Relaxed structures from a DFT study of a Si vacancy near the interface of nitrided SiO2 on the polar faces of 4H-SiC

They can include metastable forms and reference structures, such as a clean host or a free molecule. Learned potentials proposed many of the starting structures, and made any amorphous part.

A periodic cell (C83H3N13O62Si121, charge +2), relaxed in r2SCAN:
282
Lattice="11.0972 0 0 -0.4268 11.089 0 -0.4669 -0.38 26.8402" pbc="T T T"
C 7.989 0.701 0.5
C 2.029 2.062 0.702
C 6.342 6.504 0.74
C 3.284 7.293 0.695
C 0.21 7.942 0.686
C 10.127 2.916 0.795
N 8.379 8.769 0.838
N 5.009 1.378 0.915
C 1.207 5.055 0.875
N 5.444 9.572 0.89
N 2.474 10.252 0.944
N 10.561 10.963 0.852
N 7.091 3.601 0.964
N 4.188 4.286 0.972
N 9.248 5.802 1.012
Si 7.134 10.012 1.149
Si 9.73 1.107 1.227
Si 10.03 9.305 1.221
Si 1.604 0.33 1.329
Si 6.679 1.902 1.325
Si 3.755 2.592 1.346
Si 5.037 7.844 1.27
Si 1.996 8.558 1.326
Si 0.762 3.32 1.418
Si 8.772 4.112 1.42
Si 5.837 4.772 1.424
Si 2.941 5.516 1.423
Si 8.046 7.048 1.378
Si 4.159 10.767 1.357
Si -0.166 6.245 1.466
C 1.598 0.382 3.229
C 9.631 0.89 3.212
C 6.707 1.855 3.224
C 3.712 2.591 3.249
C 5.011 7.801 3.194
C 1.936 8.523 3.227
C 9.929 9.428 3.246
C 7.371 10.085 3.2
C 4.197 10.726 3.246
C 0.71 3.307 3.29
C 8.836 4.03 3.292
C 5.852 4.824 3.293
C 2.871 5.572 3.295
C -0.151 6.333 3.319
C 7.974 7.034 3.26
C 8.83 10.489 3.358
Si 6.755 8.31 3.845
Si 6.353 0.147 3.861
Si 3.316 0.87 3.884
Si 0.283 1.543 3.868
Si 8.4 2.274 3.871
Si 5.422 3.089 3.892
Si 2.441 3.818 3.908
Si 10.53 4.565 3.916
Si 7.555 5.294 3.913
Si 4.588 6.069 3.901
Si 1.573 6.8 3.905
Si 9.632 7.593 3.896
Si 3.7 9.018 3.857
Si 0.66 9.792 3.863
C 6.325 0.127 5.768
C 3.302 0.866 5.779
C 0.278 1.569 5.765
C 8.422 2.295 5.77
C 5.437 3.085 5.782
C 2.44 3.824 5.789
C 10.541 4.576 5.793
C 7.562 5.309 5.794
C 4.587 6.067 5.787
C 1.58 6.795 5.792
C 9.662 7.582 5.785
C 6.726 8.301 5.76
C 3.7 9.006 5.764
C 0.681 9.756 5.764
Si 1.591 0.37 6.409
Si 6.706 1.857 6.426
Si 3.729 2.598 6.414
Si 0.727 3.336 6.408
Si 8.841 4.072 6.409
Si 5.852 4.818 6.425
Si 2.874 5.561 6.414
Si -0.128 6.314 6.414
Si 7.976 7.036 6.43
Si 4.987 7.787 6.419
Si 1.995 8.508 6.426
Si 4.147 10.718 6.416
Si 9.697 1.113 6.46
Si 10.128 9.248 6.487
Si 7.104 9.984 6.48
C 1.585 0.363 8.28
C 9.69 1.087 8.301
C 6.709 1.856 8.306
C 3.734 2.6 8.286
C 0.732 3.329 8.279
C 8.827 4.077 8.274
C 5.848 4.817 8.306
C 2.876 5.56 8.287
C -0.139 6.31 8.282
C 7.98 7.04 8.312
C 4.995 7.778 8.303
C 2.001 8.513 8.315
C 10.114 9.264 8.337
C 7.137 9.992 8.329
C 4.147 10.725 8.304
Si 4.996 1.366 8.95
Si 2.038 2.079 8.898
Si 10.097 2.844 8.883
Si 7.129 3.59 8.947
Si 1.163 5.093 8.894
Si 9.266 5.798 8.943
Si -0.103 -0.106 8.973
Si 7.98 0.632 8.97
Si 4.143 4.325 8.955
Si 6.269 6.54 8.954
Si 3.287 7.275 8.961
Si 0.3 8.011 8.972
Si 8.41 8.757 8.976
Si 5.408 9.488 8.966
Si 2.433 10.235 8.965
C 10.087 2.832 10.722
C 1.164 5.104 10.749
C 7.989 0.631 10.847
C 4.993 1.365 10.836
C 2.045 2.067 10.752
C 7.138 3.594 10.833
C 9.271 5.797 10.837
C 6.274 6.543 10.841
C 8.415 8.775 10.85
C -0.105 -0.099 10.857
C 4.147 4.327 10.856
C 3.28 7.269 10.86
C 0.28 8.015 10.867
C 5.415 9.482 10.853
C 2.426 10.229 10.867
Si 0.735 3.333 11.167
Si 1.595 0.395 11.525
Si 9.711 1.143 11.462
Si 6.698 1.873 11.461
Si 3.705 2.6 11.476
Si 8.864 4.061 11.456
Si 5.864 4.819 11.493
Si 2.844 5.538 11.501
Si -0.121 6.27 11.506
Si 7.988 7.041 11.457
Si 4.985 7.747 11.508
Si 1.988 8.494 11.502
Si 10.121 9.277 11.502
Si 7.119 9.996 11.48
Si 4.141 10.727 11.48
C 0.733 3.327 12.888
C 9.727 1.17 13.349
C 6.684 1.883 13.321
C 7.998 7.055 13.313
C 3.689 2.61 13.378
C 8.902 4.048 13.367
C 5.904 4.83 13.399
C 2.825 5.503 13.431
C 4.968 7.722 13.421
C 1.969 8.485 13.378
C 10.114 9.311 13.399
C 7.11 10.007 13.357
C 4.138 10.712 13.362
C 1.595 0.415 13.503
C -0.127 6.251 13.451
Si 0.361 1.838 13.918
Si 8.406 2.358 13.945
Si 2.215 3.736 13.904
Si -0.373 4.382 13.921
Si 7.662 5.328 13.943
Si 3.684 8.983 13.944
Si 6.256 0.16 13.968
Si 3.337 0.888 14.024
Si 5.423 3.128 14.007
Si 9.676 7.581 13.977
Si 6.698 8.26 13.99
Si 8.805 10.552 13.966
Si 4.552 5.962 14.067
Si 1.569 6.733 14.099
Si 0.72 9.742 14.09
C 0.739 3.299 15.209
H 6.705 8.251 15.47
O 3.642 0.971 15.644
O 8.391 2.192 15.58
O 7.954 5.451 15.552
O 3.488 8.945 15.563
O 8.555 10.739 15.596
N 6.303 0.412 15.705
O 4.553 5.683 15.702
N 9.502 7.778 15.682
N 5.377 3.107 15.761
N 0.738 9.427 15.831
N 1.638 6.796 15.87
Si 7.925 0.755 16.216
Si 5.06 1.469 16.313
H 0.725 3.273 16.298
Si 2.138 8.438 16.314
Si 8.99 6.319 16.45
Si 5.013 4.501 16.747
O 10.366 5.445 16.699
Si -0.623 8.778 16.716
Si 0.617 6.254 17.19
O 6.127 5.175 17.721
O 0.035 7.685 17.732
O 7.918 0.871 17.791
O 3.908 3.938 17.832
O 8.231 6.768 17.771
O 2.602 8.417 17.836
O 9.754 9.692 17.838
O 4.91 1.527 17.927
Si 6.875 6.351 18.538
O 1.164 5.655 18.614
O 5.959 7.678 18.695
O 0.286 0.649 18.834
Si 3.993 2.602 18.762
O 2.516 1.993 18.976
Si 10.011 10.474 19.227
Si 7.622 0.385 19.295
O 6.031 10.34 19.341
Si 2.475 8.854 19.373
O 2.081 10.421 19.377
Si 1.728 0.739 19.574
O 9.008 -0.234 19.808
Si 5.538 8.835 19.75
O 7.432 5.814 19.95
Si 0.685 6.379 20.028
O 3.95 8.774 20.014
O 10.144 6.221 20.121
O 1.435 7.836 20.103
O 7.405 1.736 20.153
O 4.627 2.837 20.221
O -0.377 9.8 20.562
Si 8.808 5.523 20.752
O 8.931 3.896 20.87
O 1.426 0.854 21.179
O 6.232 8.438 21.152
Si 7.922 2.715 21.345
O 1.192 5.651 21.395
Si 5.13 2.625 21.735
Si 0.214 10.662 21.823
O 6.553 3.381 21.925
O 5.417 1.071 22.134
O 8.58 6.138 22.226
O 7.589 10.43 22.162
O 8.662 1.842 22.503
Si 6.605 9.205 22.503
O 10.535 0.034 22.779
O 3.992 3.126 22.758
O 1.259 9.888 22.8
Si 8.981 0.329 22.98
Si 1.299 5.78 22.991
O 5.309 9.809 23.257
O 2.365 6.91 23.45
Si 5.266 0.238 23.507
Si 7.723 6.617 23.481
O 7.341 8.173 23.468
O 1.822 4.37 23.56
O 6.38 5.723 23.655
O -0.086 6.14 23.746
O 3.712 0.221 23.876
Si 3.185 3.667 24.03
Si 2.031 10.348 24.15
O 8.632 0.028 24.561
O 6.126 0.886 24.754
O 4.186 4.69 24.792
Si 5.291 5.863 24.824
O 8.62 6.517 24.813
O 4.587 7.326 24.763
Si 2.985 7.524 24.795
O 2.56 9.056 24.948
O 1.504 0.123 25.133
O 2.655 2.537 25.072
Si 10.116 6.054 25.08
O -0.056 2.157 25.203
O 8.258 2.394 25.342
Si 7.591 0.889 25.454
O 9.994 4.475 25.487
Si 1.429 1.652 25.654
Si 9.734 2.912 25.797
O 2.493 6.708 26.131
O -0.321 7.165 26.126
O 6.142 5.833 26.202
H 0.779 4.684 26.625

A periodic cell (C83H3N13O62Si121, charge -1, net moment 3 μB), relaxed in r2SCAN:
282
Lattice="11.0972 0 0 -0.4268 11.089 0 -0.4669 -0.38 26.8402" pbc="T T T"
C 7.983 0.703 0.538
C 2.026 2.057 0.719
C 3.29 7.287 0.705
C 0.212 7.945 0.673
C 10.129 2.947 0.787
C 6.341 6.519 0.765
N 5.392 9.562 0.843
N 5.004 1.377 0.926
C 1.216 5.055 0.868
N 8.376 8.786 0.88
N 2.444 10.248 0.943
N 10.542 10.972 0.891
N 7.095 3.609 0.972
N 4.194 4.284 0.976
N 9.251 5.827 1.005
Si 9.725 1.124 1.319
Si 5.028 7.857 1.296
Si 1.991 8.549 1.341
Si 10.045 9.291 1.303
Si 7.109 10.008 1.257
Si 1.567 0.319 1.37
Si 6.682 1.901 1.359
Si 3.758 2.586 1.37
Si 0.759 3.33 1.434
Si 8.78 4.137 1.439
Si 5.844 4.777 1.442
Si 2.944 5.513 1.433
Si 8.053 7.085 1.411
Si 4.136 10.754 1.367
Si -0.157 6.253 1.471
C 10.263 9.108 3.136
C 6.982 9.996 3.12
C 9.711 1.281 3.16
C 6.704 1.864 3.248
C 5.001 7.768 3.209
C 2.014 8.493 3.236
C 1.577 0.377 3.256
C 3.712 2.592 3.265
C 0.753 3.328 3.3
C 8.824 4.096 3.306
C 5.856 4.83 3.308
C 2.885 5.561 3.3
C -0.114 6.27 3.322
C 7.983 7.059 3.283
C 4.134 10.74 3.256
Si 6.288 0.148 3.881
Si 3.28 0.869 3.893
Si 0.284 1.584 3.888
Si 8.403 2.341 3.893
Si 5.426 3.091 3.901
Si 2.452 3.828 3.914
Si 10.548 4.549 3.921
Si 7.558 5.336 3.923
Si 4.585 6.065 3.906
Si 1.592 6.786 3.907
Si 9.69 7.544 3.907
Si 6.723 8.315 3.863
Si 3.723 9.007 3.865
Si 0.719 9.741 3.876
C 6.274 0.14 5.785
C 3.289 0.874 5.792
C 0.303 1.608 5.783
C 8.41 2.355 5.788
C 5.432 3.095 5.794
C 2.449 3.835 5.802
C 10.55 4.566 5.806
C 7.558 5.327 5.808
C 4.581 6.063 5.798
C 1.59 6.79 5.802
C 9.692 7.532 5.795
C 6.696 8.282 5.774
C 3.716 9.004 5.778
C 0.733 9.734 5.776
C 8.837 10.478 5.927
Si 1.578 0.369 6.395
Si 9.689 1.107 6.378
Si 6.71 1.858 6.413
Si 3.728 2.6 6.41
Si 0.735 3.331 6.405
Si 8.833 4.083 6.403
Si 5.854 4.825 6.419
Si 2.877 5.563 6.413
Si -0.127 6.303 6.406
Si 7.982 7.056 6.414
Si 5 7.786 6.414
Si 2.01 8.514 6.417
Si 10.117 9.259 6.396
Si 7.133 10.001 6.393
Si 4.144 10.731 6.408
C 1.585 0.366 8.283
C 9.693 1.116 8.285
C 6.707 1.864 8.311
C 3.734 2.604 8.295
C 0.739 3.338 8.295
C 8.829 4.092 8.284
C 5.85 4.823 8.315
C 2.88 5.563 8.299
C -0.13 6.308 8.292
C 7.983 7.048 8.315
C 4.994 7.778 8.314
C 2.009 8.511 8.325
C 10.129 9.253 8.317
C 7.118 9.994 8.314
C 4.139 10.728 8.315
Si -0.119 -0.105 8.929
Si 7.99 0.629 8.93
Si 4.999 1.367 8.938
Si 2.034 2.079 8.887
Si 10.095 2.842 8.871
Si 7.133 3.594 8.934
Si 4.146 4.328 8.946
Si 1.165 5.095 8.89
Si 9.269 5.808 8.93
Si 6.275 6.55 8.943
Si 8.415 8.778 8.935
Si 5.42 9.496 8.949
Si 3.291 7.281 8.955
Si 0.296 8.021 8.953
Si 2.43 10.236 8.952
C 10.089 2.842 10.726
C -0.108 -0.094 10.845
C 7.989 0.636 10.837
C 4.994 1.368 10.84
C 2.046 2.071 10.755
C 7.14 3.6 10.836
C 1.167 5.108 10.758
C 9.274 5.805 10.84
C 6.277 6.548 10.846
C 8.416 8.782 10.84
C 4.149 4.33 10.862
C 3.282 7.272 10.87
C 0.284 8.018 10.87
C 5.412 9.486 10.857
C 2.424 10.231 10.872
Si 0.734 3.337 11.158
Si 9.71 1.147 11.438
Si 6.702 1.875 11.444
Si 8.867 4.068 11.441
Si 7.992 7.052 11.44
Si 1.59 0.396 11.502
Si 3.706 2.602 11.465
Si 5.867 4.825 11.481
Si 2.847 5.543 11.492
Si -0.119 6.278 11.491
Si 4.988 7.754 11.497
Si 1.987 8.497 11.492
Si 10.12 9.283 11.477
Si 7.121 10.002 11.457
Si 4.14 10.728 11.467
C 0.737 3.331 12.886
C 9.727 1.174 13.344
C 6.686 1.887 13.318
C 8 7.061 13.31
C 3.691 2.613 13.381
C 8.903 4.054 13.367
C 5.906 4.835 13.402
C 2.827 5.506 13.438
C 4.97 7.726 13.425
C 1.971 8.489 13.383
C 10.115 9.316 13.395
C 7.112 10.012 13.35
C 4.138 10.716 13.363
C 1.594 0.42 13.504
C -0.126 6.255 13.454
Si 0.36 1.841 13.908
Si 8.409 2.362 13.933
Si 2.216 3.739 13.9
Si -0.372 4.386 13.909
Si 7.664 5.335 13.932
Si 3.687 8.987 13.938
Si 6.257 0.162 13.952
Si 3.335 0.891 14.016
Si 5.425 3.13 13.995
Si 9.679 7.587 13.963
Si 6.701 8.267 13.979
Si 8.807 10.557 13.951
Si 4.554 5.967 14.062
Si 1.569 6.736 14.089
Si 0.72 9.748 14.077
C 0.737 3.304 15.207
H 6.714 8.26 15.461
O 3.64 0.973 15.645
O 8.39 2.196 15.576
O 7.951 5.458 15.552
O 3.492 8.947 15.566
O 8.557 10.741 15.592
N 6.303 0.412 15.701
O 4.555 5.686 15.708
N 9.509 7.782 15.679
N 5.379 3.107 15.761
N 0.739 9.436 15.832
N 1.634 6.802 15.874
Si 7.926 0.757 16.2
Si 5.06 1.468 16.302
H 0.721 3.279 16.297
Si 2.137 8.444 16.302
Si 8.987 6.328 16.44
Si 5.015 4.499 16.738
O 10.357 5.452 16.718
Si -0.619 8.783 16.707
Si 0.613 6.264 17.187
O 6.127 5.173 17.724
O 0.031 7.692 17.737
O 7.921 0.871 17.781
O 3.918 3.937 17.84
O 8.224 6.783 17.762
O 2.595 8.428 17.832
O 9.759 9.696 17.837
O 4.91 1.521 17.921
Si 6.877 6.352 18.531
O 1.165 5.662 18.613
O 5.953 7.676 18.697
O 0.282 0.657 18.83
Si 3.999 2.595 18.76
O 2.515 1.994 18.972
Si 10.011 10.476 19.225
Si 7.622 0.389 19.284
O 6.03 10.342 19.329
Si 2.469 8.859 19.368
O 2.076 10.428 19.381
Si 1.722 0.746 19.576
Si 5.537 8.839 19.749
O 9.004 -0.236 19.799
O 7.438 5.814 19.94
Si 0.687 6.378 20.032
O 3.947 8.782 20.005
O 7.408 1.74 20.139
O 10.145 6.216 20.122
O 1.432 7.841 20.1
O 4.626 2.813 20.224
O -0.375 9.813 20.562
Si 8.806 5.523 20.759
O 8.926 3.894 20.866
O 6.231 8.446 21.146
O 1.412 0.871 21.175
Si 7.917 2.71 21.347
O 1.204 5.649 21.387
Si 5.127 2.616 21.747
Si 0.208 10.676 21.835
O 6.546 3.387 21.907
O 5.44 1.071 22.147
O 8.571 6.142 22.221
O 7.594 10.424 22.157
O 8.652 1.833 22.494
Si 6.605 9.205 22.509
O 10.52 0.041 22.774
O 3.981 3.114 22.753
O 1.264 9.907 22.792
Si 8.964 0.325 23.009
Si 1.295 5.78 22.996
O 5.306 9.811 23.246
O 2.339 6.925 23.443
Si 5.281 0.241 23.532
O 1.836 4.371 23.544
Si 7.733 6.609 23.503
O 7.336 8.162 23.455
O 6.406 5.697 23.67
O -0.107 6.119 23.709
O 3.717 0.23 23.854
Si 3.185 3.658 24.044
Si 2.038 10.36 24.156
O 8.611 0.003 24.568
O 4.593 7.314 24.653
O 6.141 0.875 24.766
O 4.206 4.676 24.774
Si 5.299 5.863 24.83
O 8.647 6.542 24.81
Si 2.998 7.523 24.788
O 2.582 9.06 24.919
O 1.505 0.133 25.116
O 2.647 2.529 25.067
Si 10.136 6.046 25.089
O -0.052 2.156 25.2
O 8.275 2.363 25.331
O 9.983 4.463 25.434
Si 7.599 0.866 25.522
Si 1.42 1.65 25.69
Si 9.736 2.91 25.82
O 2.555 6.7 26.118
O -0.253 7.127 26.099
O 6.123 5.879 26.208
H 0.795 4.681 26.618

A periodic cell (C83H3N13O62Si121, net moment 4 μB), relaxed in r2SCAN:
282
Lattice="11.0972 0 0 -0.4268 11.089 0 -0.4669 -0.38 26.8402" pbc="T T T"
C 7.981 0.705 0.528
C 2.024 2.056 0.714
C 3.289 7.285 0.694
C 0.22 7.937 0.65
C 10.13 2.954 0.776
C 6.343 6.518 0.759
N 5.39 9.562 0.841
N 5.003 1.377 0.926
C 1.217 5.055 0.86
N 8.378 8.791 0.88
N 2.443 10.249 0.942
N 10.537 10.971 0.894
N 7.094 3.609 0.972
N 4.194 4.283 0.975
N 9.25 5.83 1.003
Si 7.104 10.011 1.223
Si 9.726 1.136 1.28
Si 5.026 7.851 1.283
Si 1.996 8.547 1.328
Si 10.056 9.281 1.265
Si 1.57 0.322 1.363
Si 6.68 1.903 1.351
Si 3.756 2.588 1.365
Si 0.761 3.331 1.423
Si 8.777 4.14 1.428
Si 5.842 4.777 1.439
Si 2.944 5.513 1.427
Si 8.052 7.083 1.405
Si 4.132 10.758 1.36
Si -0.155 6.249 1.458
C 9.727 1.346 3.129
C 10.305 9.066 3.105
C 6.93 9.982 3.094
C 6.703 1.863 3.245
C 4.991 7.764 3.2
C 2.011 8.488 3.227
C 1.573 0.377 3.253
C 3.711 2.592 3.262
C 0.754 3.337 3.292
C 8.825 4.105 3.299
C 5.854 4.83 3.306
C 2.883 5.561 3.295
C -0.111 6.269 3.313
C 7.981 7.063 3.28
C 4.125 10.738 3.251
Si 6.266 0.157 3.884
Si 3.279 0.873 3.896
Si 0.305 1.601 3.892
Si 8.389 2.365 3.896
Si 5.422 3.093 3.903
Si 2.456 3.831 3.915
Si 10.548 4.552 3.921
Si 7.553 5.338 3.925
Si 4.58 6.061 3.908
Si 1.593 6.783 3.908
Si 9.69 7.521 3.909
Si 6.705 8.297 3.864
Si 3.72 9.006 3.866
Si 0.738 9.742 3.88
C 6.272 0.141 5.783
C 3.287 0.874 5.791
C 0.303 1.609 5.78
C 8.408 2.357 5.786
C 5.431 3.095 5.793
C 2.448 3.835 5.8
C 10.549 4.567 5.803
C 7.556 5.329 5.807
C 4.579 6.063 5.797
C 1.589 6.79 5.8
C 9.691 7.533 5.793
C 6.694 8.282 5.771
C 3.713 9.004 5.776
C 0.731 9.735 5.775
C 8.835 10.479 6.001
Si 1.579 0.37 6.404
Si 9.694 1.133 6.399
Si 6.706 1.861 6.421
Si 3.727 2.601 6.415
Si 0.737 3.337 6.411
Si 8.833 4.089 6.409
Si 5.851 4.825 6.425
Si 2.876 5.563 6.418
Si -0.125 6.301 6.412
Si 7.98 7.054 6.421
Si 4.994 7.783 6.419
Si 2.011 8.511 6.423
Si 10.134 9.242 6.422
Si 7.106 9.994 6.418
Si 4.138 10.73 6.415
C 1.583 0.366 8.285
C 9.691 1.115 8.292
C 6.706 1.864 8.311
C 3.733 2.604 8.295
C 0.737 3.338 8.294
C 8.828 4.093 8.284
C 5.848 4.823 8.315
C 2.879 5.563 8.299
C -0.131 6.308 8.292
C 7.982 7.048 8.316
C 4.993 7.778 8.314
C 2.008 8.511 8.325
C 10.128 9.253 8.327
C 7.115 9.993 8.323
C 4.138 10.728 8.315
Si -0.116 -0.104 8.941
Si 7.985 0.631 8.941
Si 4.997 1.367 8.944
Si 2.034 2.08 8.894
Si 10.095 2.847 8.879
Si 7.132 3.595 8.941
Si 1.165 5.095 8.896
Si 9.269 5.808 8.938
Si 6.273 6.549 8.949
Si 8.412 8.774 8.948
Si 4.145 4.328 8.953
Si 3.289 7.279 8.961
Si 0.298 8.017 8.964
Si 5.413 9.495 8.96
Si 2.429 10.236 8.959
C 10.087 2.841 10.728
C -0.109 -0.094 10.849
C 7.988 0.636 10.841
C 4.993 1.368 10.841
C 2.045 2.07 10.757
C 7.139 3.6 10.838
C 1.166 5.108 10.759
C 9.273 5.804 10.842
C 6.276 6.548 10.847
C 8.415 8.782 10.843
C 4.148 4.33 10.863
C 3.281 7.272 10.871
C 0.283 8.017 10.873
C 5.411 9.486 10.86
C 2.423 10.231 10.873
Si 0.734 3.337 11.165
Si 9.71 1.147 11.447
Si 8.866 4.068 11.449
Si 7.991 7.051 11.447
Si 1.59 0.397 11.511
Si 6.7 1.875 11.451
Si 3.705 2.602 11.472
Si 5.866 4.824 11.487
Si 2.846 5.543 11.499
Si -0.119 6.277 11.5
Si 4.986 7.753 11.504
Si 1.987 8.498 11.499
Si 10.12 9.283 11.486
Si 7.119 10.002 11.465
Si 4.139 10.729 11.474
C 0.736 3.331 12.889
C 9.726 1.174 13.347
C 6.685 1.887 13.321
C 7.999 7.061 13.313
C 3.69 2.614 13.383
C 8.902 4.054 13.37
C 5.905 4.835 13.403
C 2.826 5.506 13.439
C 4.969 7.726 13.427
C 1.97 8.49 13.384
C 10.114 9.316 13.397
C 7.111 10.012 13.354
C 4.137 10.716 13.365
C 1.593 0.42 13.505
C -0.127 6.255 13.456
Si 0.359 1.841 13.913
Si 8.407 2.362 13.939
Si 2.215 3.739 13.904
Si -0.373 4.386 13.916
Si 7.663 5.335 13.937
Si 3.686 8.987 13.943
Si 6.256 0.163 13.959
Si 3.335 0.891 14.021
Si 5.424 3.131 14.001
Si 9.678 7.587 13.969
Si 6.7 8.266 13.984
Si 8.806 10.557 13.957
Si 4.553 5.967 14.067
Si 1.569 6.737 14.094
Si 0.719 9.748 14.083
C 0.736 3.303 15.211
H 6.711 8.258 15.466
O 3.639 0.973 15.647
O 8.39 2.195 15.579
O 7.951 5.459 15.553
O 3.491 8.95 15.568
O 8.556 10.742 15.594
N 6.302 0.413 15.705
O 4.554 5.686 15.709
N 9.507 7.782 15.681
N 5.378 3.108 15.763
N 0.738 9.436 15.833
N 1.637 6.804 15.874
Si 7.925 0.757 16.207
Si 5.059 1.469 16.308
H 0.721 3.277 16.3
Si 2.136 8.447 16.307
Si 8.989 6.327 16.443
Si 5.014 4.5 16.743
O 10.361 5.451 16.71
Si -0.621 8.783 16.712
Si 0.615 6.263 17.187
O 6.129 5.173 17.723
O 0.032 7.691 17.737
O 7.92 0.87 17.787
O 3.916 3.938 17.84
O 8.229 6.779 17.766
O 2.595 8.434 17.835
O 9.755 9.695 17.839
O 4.909 1.523 17.925
Si 6.88 6.35 18.534
O 1.169 5.66 18.609
O 5.959 7.675 18.698
O 0.291 0.65 18.831
Si 3.999 2.599 18.765
O 2.519 1.996 18.986
Si 10.014 10.475 19.227
Si 7.626 0.388 19.291
O 6.036 10.34 19.338
Si 2.474 8.859 19.374
O 2.086 10.428 19.396
Si 1.726 0.744 19.584
O 9.012 -0.23 19.806
Si 5.542 8.835 19.751
O 7.442 5.807 19.941
Si 0.694 6.375 20.029
O 3.953 8.775 20.008
O 7.411 1.741 20.147
O 10.153 6.214 20.126
O 1.437 7.838 20.103
O 4.634 2.826 20.225
O -0.373 9.805 20.561
Si 8.812 5.524 20.759
O 8.933 3.896 20.879
O 1.408 0.866 21.183
O 6.233 8.438 21.151
Si 7.924 2.711 21.351
O 1.218 5.64 21.38
Si 5.132 2.619 21.745
Si 0.209 10.666 21.833
O 6.553 3.382 21.921
O 5.432 1.069 22.141
O 8.573 6.154 22.218
O 7.586 10.425 22.16
O 8.662 1.831 22.498
Si 6.6 9.203 22.509
O 10.522 0.023 22.781
O 3.988 3.116 22.758
O 1.265 9.897 22.795
Si 8.969 0.321 23.001
Si 1.306 5.777 22.984
O 5.299 9.808 23.247
O 2.351 6.921 23.439
Si 5.273 0.239 23.523
Si 7.732 6.616 23.497
O 7.328 8.167 23.467
O 1.839 4.372 23.552
O 6.409 5.699 23.671
O -0.098 6.122 23.696
O 3.713 0.228 23.862
Si 3.19 3.658 24.043
Si 2.037 10.353 24.155
O 8.616 0.008 24.568
O 4.596 7.314 24.679
O 6.135 0.876 24.761
O 4.209 4.674 24.784
Si 5.303 5.859 24.829
O 8.65 6.547 24.806
Si 2.999 7.521 24.785
O 2.579 9.056 24.928
O 1.505 0.126 25.122
O 2.651 2.53 25.072
Si 10.14 6.049 25.067
O -0.053 2.154 25.197
O 8.269 2.372 25.331
O 9.988 4.469 25.432
Si 7.594 0.873 25.5
Si 1.423 1.648 25.678
Si 9.736 2.916 25.8
O 2.545 6.695 26.115
O -0.247 7.127 26.087
O 6.134 5.87 26.209
H 0.797 4.681 26.61
